Calculated properties

formula & system & theory & remark & result \\
\hline
otherwise clean Si(001)-(2×1) surface & band of the bend of SiH bonded to three Si (4 modes per cell) at the reacting site before the step H* + H* → H2(g) (at the two atoms of one dimer (Si-H and Si-H)), 2.4 nm² cell & rev-vdW-DF2 & not checked against measurements & per-cell infrared absorption intensity for light polarized normal to the surface 0.3 km/mol \\
(101) surface of α-cristobalite SiO$_{2}$ with 4.9 Q³ silanols/nm² & band of the Si-O stretch of OH bonded to Si (mixed with the bend of OH bonded to Si; motion of the slab's own bonds; 6 modes per cell) at the reacting site before the step Ru(chd)(CO)3 → Ru(chd)(CO)2* + CO (chd = 1,3-cyclohexadiene), 1.6 nm² cell & DFT-PBEsol & not checked against measurements; rough, from few k-points & in-plane infrared intensity I$_{x}$ + I$_{y}$ per cell 750 km/mol \\